DFT results

At the r2SCAN+U level, Ni₂Rb₃Cs₄F₁₁ (#107) shows an average volume per atom of 19.9 Å³ per atom.